Simulation summary

transition-state theory on rev-vdW-DF2//r2SCAN+rVV10 run on Si0.5Ge0.5(100)-(2×1), with one H on each dimer atom, reaction aniline → NHPh* + H* (by N-H scission, opening one of the surface's Si-Ge bonds), 1.22 nm² cell, gas at 10 Pa (remark: this method missed its lab check on sticking probabilities; one random arrangement of the alloy) finished: Arrhenius activation energy of the surface reaction starting from the adsorbed state at 250 °C = 0.85 eV, log10(k/s⁻¹) from the adsorbed state at 250 °C = 3.1, decadic logarithm of the reverse reaction rate constant, k in s⁻¹, at 250 °C = 3.2, log10 of the forward rate per site in s⁻¹ at 250 °C, ignoring the reverse reaction = -6.1
transition-state theory on rev-vdW-DF2//r2SCAN+rVV10 run on amorphous TiO₂ film surface with an areal OH density of 4.1/nm², tricarbonyl(trimethylenemethane)ruthenium adsorbed on a full inhibitor layer of acetylacetone (enol) (bound by Hacac + OH* → C5H7O2* + H2O; 2.0 per nm²), less one molecule per cell,, cell footprint 1.46 nm² (remark: not checked against measurements; one patch of a glass that a learned potential made; with estimated vibrations) finished: Arrhenius parameter E_a of molecular desorption at 250 °C = 0.51 eV, common logarithm of k_des in s⁻¹ for the molecularly adsorbed species leaving intact at 150 °C = 11.5, common logarithm of k_des in s⁻¹ for the molecularly adsorbed species leaving intact at 250 °C = 12.7
LAK on r2SCAN geometries run on amorphous InGaZnO4 of low density (5.24 g/cm³), O atom (bonded to 1 Ga and 3 Zn; 3.51 Å from the defect) at interstitial H (charge +1; as a hydroxyl; nearest metals In at 2.6 Å, Zn at 2.7 Å, Zn at 2.7 Å, Zn at 2.7 Å and Ga at 3.3 Å) (remark: such values missed their lab check; a learned potential made the glass) finished: C_Q(¹⁷O) = 1.38 MHz
LAK on r2SCAN geometries run on amorphous In-Ga-Zn oxide (In:Ga:Zn = 10:1:1), In atom (bonded to 5 O at 2.05 to 2.27 Å), defect-free, quenched sample 1 (remark: such values missed their lab check, which had only other elements; a learned potential made the glass; the sign means little, as η is near 1) finished: ¹¹⁵In quadrupolar coupling constant C_Q = -180 MHz
RPBE//rev-vdW-DF2 run on elementary step Al(CH₃)ClF* → Al(CH₃)Cl* + F* at the Al/Rh-terminated (110) surface of RhAl finished: intrinsic activation energy of the surface step, from the adsorbed reactant = 0.64 eV, apparent activation energy relative to the gas-phase reactant = -0.35 eV
a collision-limit estimate on CCSD(T)//PBE0-D3(BJ) run on gas-phase reaction Sn(OH)3 → Sn(OH)2 + OH (remark: not checked against measurements) finished: log10(k∞,max/s⁻¹) at 200 °C = -1.9, log10(k∞,max/s⁻¹) at 300 °C = 1.4, log10(k∞,max/s⁻¹) at 400 °C = 3.6
r2SCAN run on a-In₂O₃, In atom (bonded to 5 O; 3.67 Å from the defect) at interstitial H (charge -1; as H on metal; nearest metals In at 1.8 Å, In at 2.0 Å, In at 2.8 Å, In at 3.2 Å and In at 3.3 Å) (remark: not checked against measurements; a learned potential made the glass; usually not the lowest form at this charge; without the cell's charged background, about 0.2 eV higher per unit of positive charge; with the core hole its sign may differ) finished: initial-state contribution to the In 1s binding energy shift from the average over In atoms in the defect-free film = -0.23 eV, initial-state ΔBE(In 1s) vs. the same atom without the defect = 0.03 eV
PBEsol on rescaled r2SCAN geometries run on TiN in Fm3̄m, free-standing [110] nanowire (d = 0.49 nm), 6-atom Ti₃N₃ repeat unit, axial transport at 300 K (remark: not checked against measurements; very sensitive to the Fermi level) finished: ballistic electrical conductance for a chemical potential shift of -0.2 eV = 1.51 G₀, ballistic electrical conductance for a chemical potential shift of -0.1 eV = 1.19 G₀, ballistic electrical conductance for a chemical potential shift of +0.1 eV = 2.21 G₀, ballistic electrical conductance for a chemical potential shift of +0.2 eV = 2.93 G₀